First-principles data

(11-2)-oriented C3H6N7NaO2 surface [C2/c, monoclinic], outermost layer a half-occupied layer of Na2H6, subsurface CH2NO2
functional: r2SCAN+rVV10
occupied surface-state level above the bulk VBM: 0.11 eV
scalar surface stress ½ Tr f (positive if tensile): 0.3 N/m

In2Ti2O7 [C2/m], (111) surface, ending in O over O and In
functional: r2SCAN
occupied surface-state level above the bulk VBM: 0.18 eV
energy of the lowest unoccupied surface state below the CBM: 0.17 eV
scalar surface stress ½ Tr f (positive if tensile): 0.5 N/m

GaVO4 [Cmcm], (011) surface, ending in 3 O over O
functional: r2SCAN
occupied surface-state level above the bulk VBM: 0.53 eV
scalar surface stress ½ Tr f (positive if tensile): 0.4 N/m

Mg2TeSe [I-42d], (001) surface, ending in half a plane of Mg over TeSe
functional: r2SCAN+rVV10
occupied surface-state level above the bulk VBM: 0.32 eV
scalar surface stress ½ Tr f (positive if tensile): -0.4 N/m

(01-12)-oriented trigonal YOF surface, outermost layer OF, subsurface Y
functional: r2SCAN
occupied surface-state level above the bulk VBM: 0.26 eV
scalar surface stress ½ Tr f (positive if tensile): 2.5 N/m

(001)-oriented chalcopyrite CdSiP2 surface, outermost layer a half-occupied layer of P, subsurface CdSi
functional: r2SCAN
occupied surface-state level above the bulk VBM: 0.37 eV
energy of the lowest unoccupied surface state below the CBM: 0.41 eV
scalar surface stress ½ Tr f (positive if tensile): 1.5 N/m

(10-2)-oriented InNb3O9 surface [P21, monoclinic], outermost layer 2 O, subsurface 2 O and O
functional: r2SCAN
occupied surface-state level above the bulk VBM: 0.69 eV
scalar surface stress ½ Tr f (positive if tensile): 0.7 N/m

(100)-oriented SrSnS3 surface [Pnma, orthorhombic], outermost layer S, subsurface Sr
functional: r2SCAN
occupied surface-state level above the bulk VBM: 0.46 eV
energy of the lowest unoccupied surface state below the CBM: 0.11 eV
scalar surface stress ½ Tr f (positive if tensile): 0.8 N/m

4H-AlN [P63mc], (10-10) surface, ending in AlN over Al2N2
functional: r2SCAN
occupied surface-state level above the bulk VBM: 1.21 eV
energy of the lowest unoccupied surface state below the CBM: 1.82 eV
scalar surface stress ½ Tr f (positive if tensile): -0.8 N/m

(01-15)-oriented Ba2CaC6O6N6 surface [R-3, rhombohedral], outermost layer O, subsurface O and N
functional: r2SCAN
occupied surface-state level above the bulk VBM: 0.52 eV
scalar surface stress ½ Tr f (positive if tensile): 0.2 N/m

Ni2SiO4 [Pnma], (110) surface, ending in half a plane of Ni over 2 O, SiO, O, Ni, half a plane of Ni and Ni
functional: r2SCAN+U
occupied surface-state level above the bulk VBM: 0.17 eV
energy of the lowest unoccupied surface state below the CBM: 2.38 eV
scalar surface stress ½ Tr f (positive if tensile): -0.7 N/m

parawollastonite (CaSiO3), (100) face, outermost layer O, subsurface Si, 2 O and O
functional: r2SCAN
occupied surface-state level above the bulk VBM: 1.43 eV
energy of the lowest unoccupied surface state below the CBM: 0.29 eV
scalar surface stress ½ Tr f (positive if tensile): 2.2 N/m

C14H16N2O8Zn [P-1], (120) surface, ending in HO over H
functional: r2SCAN+rVV10
occupied surface-state level above the bulk VBM: 0.11 eV
scalar surface stress ½ Tr f (positive if tensile): 0.1 N/m

(100)-oriented SiO2 surface [C2/c, monoclinic], outermost layer SiO, subsurface O
functional: r2SCAN
occupied surface-state level above the bulk VBM: 1.59 eV
energy of the lowest unoccupied surface state below the CBM: 0.56 eV
scalar surface stress ½ Tr f (positive if tensile): 2.6 N/m

(001)-oriented NaAlF4 surface [Cmcm, orthorhombic], outermost layer a half-occupied layer of F, subsurface NaAlF
functional: r2SCAN
occupied surface-state level above the bulk VBM: 1.01 eV
energy of the lowest unoccupied surface state below the CBM: 0.38 eV
scalar surface stress ½ Tr f (positive if tensile): 0.3 N/m

(011)-oriented CsErSiS4 surface [P212121, orthorhombic], outermost layer S (out of 3 S), subsurface a half-occupied layer of Er, S, Si, 2 S (out of 3 S) and Cs
functional: r2SCAN+rVV10
remark: 4f levels left out
occupied surface-state level above the bulk VBM: 0.30 eV
scalar surface stress ½ Tr f (positive if tensile): 0.2 N/m

(10-10)-oriented ZnS surface [P63mc, hexagonal], outermost layer Zn7S7, subsurface Zn6S6
functional: r2SCAN
occupied surface-state level above the bulk VBM: 1.88 eV
scalar surface stress ½ Tr f (positive if tensile): -0.2 N/m

(001)-oriented SrTm2S4 surface [Pnma, orthorhombic], outermost layer S, subsurface S and Sr
functional: r2SCAN
remark: 4f levels left out
occupied surface-state level above the bulk VBM: 0.15 eV
scalar surface stress ½ Tr f (positive if tensile): 0.4 N/m

(110)-oriented BaPbSi2O6 surface [Cmcm, orthorhombic], outermost layer Pb, subsurface 2 O
functional: r2SCAN
occupied surface-state level above the bulk VBM: 0.60 eV
energy of the lowest unoccupied surface state below the CBM: 0.72 eV
scalar surface stress ½ Tr f (positive if tensile): -0.6 N/m

(210)-oriented MgTe surface [F-43m, cubic], outermost layer a half-occupied layer of Mg, subsurface Te
functional: r2SCAN+rVV10
occupied surface-state level above the bulk VBM: 1.71 eV
scalar surface stress ½ Tr f (positive if tensile): -0.1 N/m

Zn(N3)2 [C2], (100) surface, ending in N over N, N and Zn
functional: r2SCAN
occupied surface-state level above the bulk VBM: 1.33 eV
scalar surface stress ½ Tr f (positive if tensile): 0.2 N/m

(11-1)-oriented CaNbF6 surface [C2/m, monoclinic], outermost layer F, subsurface CaNbF4
functional: r2SCAN
occupied surface-state level above the bulk VBM: 0.37 eV
scalar surface stress ½ Tr f (positive if tensile): 0.2 N/m

(100)-oriented SrGe2O5 surface [P-1, triclinic], outermost layer O, subsurface Sr
functional: r2SCAN
occupied surface-state level above the bulk VBM: 1.05 eV
scalar surface stress ½ Tr f (positive if tensile): 2.2 N/m

(11-20)-oriented BaGeF6 surface [R-3, rhombohedral], outermost layer F, subsurface F and F
functional: r2SCAN
occupied surface-state level above the bulk VBM: 0.21 eV
scalar surface stress ½ Tr f (positive if tensile): 0.6 N/m

Al2TiO5 [Cmc21], (110) surface, ending in 2 O over O
functional: r2SCAN
occupied surface-state level above the bulk VBM: 0.16 eV
scalar surface stress ½ Tr f (positive if tensile): 2.1 N/m

(010)-oriented NaAl5Ti2O12 surface [Pbam, orthorhombic], outermost layer a half-occupied layer of NaAl, subsurface O
functional: r2SCAN
occupied surface-state level above the bulk VBM: 0.26 eV
scalar surface stress ½ Tr f (positive if tensile): -2.5 N/m

(01-12)-oriented NiRuF6 surface [R-3, rhombohedral], outermost layer a half-occupied layer of F, subsurface 2 F, NiRu, 2 F, 2 F and 2 F
functional: r2SCAN+U
occupied surface-state level above the bulk VBM: 0.36 eV
scalar surface stress ½ Tr f (positive if tensile): 0.5 N/m

(110)-oriented Cs2NaYCl6 surface [Fm-3m, cubic], outermost layer a half-occupied layer of Cl, subsurface Cs2NaYCl2
functional: r2SCAN+rVV10
occupied surface-state level above the bulk VBM: 0.50 eV
scalar surface stress ½ Tr f (positive if tensile): -0.1 N/m

(100)-oriented fresnoite-type K2V3O8 surface, outermost layer O, subsurface K
functional: r2SCAN+U
occupied surface-state level above the bulk VBM: 0.21 eV
scalar surface stress ½ Tr f (positive if tensile): 0.9 N/m

(11-3)-oriented Y2CoCrO6 surface [P21/c, monoclinic], outermost layer 3 O, subsurface O
functional: r2SCAN+U
occupied surface-state level above the bulk VBM: 0.29 eV
energy of the lowest unoccupied surface state below the CBM: 0.20 eV
scalar surface stress ½ Tr f (positive if tensile): 1.7 N/m

Al2(HPO3)3 [P63/m], (11-22) surface, ending in H over 2 O (out of PO3), Al2HPO2 (out of Al2HP2O2), O, P (out of Al2HP2O2), PO (out of PO3), H and 2 O
functional: r2SCAN
occupied surface-state level above the bulk VBM: 0.55 eV
energy of the lowest unoccupied surface state below the CBM: 0.41 eV
scalar surface stress ½ Tr f (positive if tensile): 0.4 N/m

(001)-oriented wolframite-type ScTaO4 surface, outermost layer O, subsurface O and ScTa
functional: r2SCAN
occupied surface-state level above the bulk VBM: 0.54 eV
energy of the lowest unoccupied surface state below the CBM: 0.30 eV
scalar surface stress ½ Tr f (positive if tensile): 0.8 N/m